crystal  symmetry  theory  ρ [g/cc]  energy relative to competing phases [meV/atom]  total density of states (TDOS) at E_F [per eV per atom]
PrVGe₃  P6₃/mmc  DFT (r2SCAN)  7.00  -9  0.14